DFT results

1. bond scission of adsorbed CCHCH2CHCCHCH2CO that gives CCHCH2CHCCCH2CO* and H* on iridium (111): harmonic transition-state theory on RPBE//rev-vdW-DF2 log10 kf(200 °C) in s⁻¹ 9.3, log10 kf(300 °C) in s⁻¹ 10.1, log10 kf(400 °C) in s⁻¹ 10.6, log10 of the reverse reaction rate per site in s⁻¹ at unit coverages and 300 °C 6.5
2. breaking of the H–O bond of surface-bound OH, giving H* and O*, on Mo(110) predosed to 8.0 O per nm², in-plane cell area 1.12 nm²: harmonic transition-state theory on optB88-vdW//rev-vdW-DF2 (remark: the same calculation in rev-vdW-DF2 missed its lab check on clean surfaces' barriers; the layer rearranges into a higher form than its reference, and a lower one may exist) log10 kf(200 °C) in s⁻¹ 1.8, log10 kf(300 °C) in s⁻¹ 3.8, log10 kf(400 °C) in s⁻¹ 5.2, log10 of the reverse reaction rate per site in s⁻¹ at unit coverages and 300 °C -2.0
3. surface reaction BHN(C(CH3)(NCH3))(CH3)(ads) → BN(C(CH3)(NCH3))(CH3)(ads) + H(ads) on Ru(0001): harmonic transition-state theory on rev-vdW-DF2 (remark: this method missed its lab check on barriers) log10 kf(200 °C) in s⁻¹ 11.5, log10 kf(300 °C) in s⁻¹ 11.9, log10 kf(400 °C) in s⁻¹ 12.2, log10 of the reverse reaction rate per site in s⁻¹ at unit coverages and 300 °C 10.3
4. elementary step CH2C(CH)N* → CH2C(C)N* + H* on Si-terminated MoSi2(10-11) (hexagonal phase): harmonic transition-state theory on RPBE//rev-vdW-DF2 (remark: the surface itself rearranges; the barrier may be far too high, as the path may not begin at the reactant's lowest pose) log10 kf(200 °C) in s⁻¹ 3.8, log10 kf(300 °C) in s⁻¹ 5.4, log10 kf(400 °C) in s⁻¹ 6.6, log10 of the reverse reaction rate per site in s⁻¹ at unit coverages and 300 °C 7.7
5. bond scission of adsorbed CH3O that gives HCHO* and H* on tungsten (110): harmonic transition-state theory on rev-vdW-DF2 (remark: this method missed its lab check on barriers) log10 kf(200 °C) in s⁻¹ 5.1, log10 kf(300 °C) in s⁻¹ 6.4, log10 kf(400 °C) in s⁻¹ 7.3, log10 of the reverse reaction rate per site in s⁻¹ at unit coverages and 300 °C 2.1
6. elementary step SiHCl2* → SiCl2* + H* on the Si-terminated (011) surface of PtSi (axes b < a < c): harmonic transition-state theory on optB88-vdW//rev-vdW-DF2 (remark: the same calculation in rev-vdW-DF2 missed its lab check on barriers) log10 kf(200 °C) in s⁻¹ 7.0, log10 kf(300 °C) in s⁻¹ 8.0, log10 kf(400 °C) in s⁻¹ 8.7, log10 of the reverse reaction rate per site in s⁻¹ at unit coverages and 300 °C 5.8
7. reaction Ti(CH3CH(CH3)O)3(NH)* → Ti(CH3CH(CH3)OH)(CH3CH(CH3)O)2N* on N/Ti-terminated TiN(100): harmonic transition-state theory on r2SCAN+rVV10//rev-vdW-DF2 (remark: the same calculation in rev-vdW-DF2 missed its lab check on barriers; no saddle, and the path may rise further) log10 kf(200 °C) in s⁻¹ -6.0, log10 kf(300 °C) in s⁻¹ -2.9, log10 kf(400 °C) in s⁻¹ -0.7, log10 kr (s⁻¹) for the reverse reaction at 300 °C 11.6
8. the reaction CHCC* → CCC* + H* on Al-terminated θ-CuAl2(001): harmonic transition-state theory on optB88-vdW//rev-vdW-DF2 (remark: the same calculation in rev-vdW-DF2 missed its lab check on barriers; the surface itself rearranges) log10 kf(200 °C) in s⁻¹ -6.7, log10 kf(300 °C) in s⁻¹ -3.2, log10 kf(400 °C) in s⁻¹ -0.7, log10 of the reverse reaction rate per site in s⁻¹ at unit coverages and 300 °C 3.2
9. bond scission of adsorbed Al(CH3)3Cl that gives Al(CH3)3* and Cl* on rhodium (111): harmonic transition-state theory on RPBE//rev-vdW-DF2 (remark: a pose with a barely broken bond is lower; an earlier saddle may be higher; the saddle is mainly another motion than the bond's breaking; further bonds break past the saddle) log10 kf(200 °C) in s⁻¹ 8.3, log10 kf(300 °C) in s⁻¹ 9.1, log10 kf(400 °C) in s⁻¹ 9.7
10. Ni(CH2CHCH2)* ⟶ Ni* + CH2CHCH2* dissociation on the mixed Al/Ni-terminated (110) facet of NiAl: harmonic transition-state theory on r2SCAN+rVV10//rev-vdW-DF2 (remark: the same calculation in rev-vdW-DF2 missed its lab check on barriers) log10 kf(200 °C) in s⁻¹ -2.2, log10 kf(300 °C) in s⁻¹ 0.2, log10 kf(400 °C) in s⁻¹ 1.9, log10 of the reverse reaction rate per site in s⁻¹ at unit coverages and 300 °C 9.4
11. splitting of chemisorbed CHOH into adsorbed HCO and a hydrogen adatom on Al-terminated RuAl(100): harmonic transition-state theory on optB88-vdW//rev-vdW-DF2 (remark: the same calculation in rev-vdW-DF2 missed its lab check on barriers) log10 kf(200 °C) in s⁻¹ 7.4, log10 kf(300 °C) in s⁻¹ 8.4, log10 kf(400 °C) in s⁻¹ 9.1, log10 of the reverse reaction rate per site in s⁻¹ at unit coverages and 300 °C -1.4
12. the reaction CHCHCHC* → CHCHC* + CH* on Si-terminated TiSi(210) (axes b < c < a): harmonic transition-state theory on r2SCAN+rVV10//rev-vdW-DF2 (remark: the same calculation in rev-vdW-DF2 missed its lab check on barriers) log10 kf(200 °C) in s⁻¹ -5.0, log10 kf(300 °C) in s⁻¹ -1.8, log10 kf(400 °C) in s⁻¹ 0.5, log10 of the reverse reaction rate per site in s⁻¹ at unit coverages and 300 °C 1.7